Calculated properties

PBEsol on HSE06 geometries predicts that the Zn–vacancy pair in elemental silicon (charge -1, spin 1/2, about Cs symmetry, nucleus: Si with 4 Si at 2.35 to 2.36 Å, 8.74 Å from the atom with the most spin, mean of 2 alike) has a Voronoi spin population of the atom of 0.018 electrons.